Computed values

TaNi₂Pd [Pmmn, No. 59] | r²SCAN | rigidity modulus: 97 GPa | Young's modulus: 256 GPa
Li₂Bi₄Te [R3̄m, No. 166] | r²SCAN+D4 | rigidity modulus: 6 GPa | Young's modulus: 18 GPa
Y4ScN5 [C2/m] | r²SCAN+rVV10 | rigidity modulus: 134 GPa | Young's modulus: 321 GPa
HfTi3O8 [P-1] | r²SCAN+rVV10 | rigidity modulus: 61 GPa | Young's modulus: 164 GPa
Pt₈AlSnGe₆ [Pm, No. 6] | r²SCAN | rigidity modulus: 62 GPa | Young's modulus: 164 GPa
Ni5OF8 [P-1] | r²SCAN+U | rigidity modulus: 44 GPa | Young's modulus: 117 GPa
Fe₃GaSe₂ [P6₃/mmc, No. 194] | r²SCAN | rigidity modulus: 13 GPa | Young's modulus: 35 GPa
ScGaO₃ [Pnma, No. 62] | r²SCAN+rVV10 | rigidity modulus: 70 GPa | Young's modulus: 184 GPa
GeI2 [P63/m] | r²SCAN+rVV10 | rigidity modulus: 2 GPa | Young's modulus: 7 GPa
Hf4TiC5 [I4/m] | r²SCAN | rigidity modulus: 190 GPa | Young's modulus: 453 GPa
CsTiCl₃ [Pm3̄m, No. 221] | r²SCAN+U | rigidity modulus: 21 GPa | Young's modulus: 52 GPa
LiNiCuSn [F4̄3m, No. 216] | r²SCAN+rVV10 | rigidity modulus: 36 GPa | Young's modulus: 97 GPa